DFT results

Task: estimate the r2SCAN meta-GGA result for NpNi5 (P6/mmm).
Answer: volume per atom 13 Å3/atom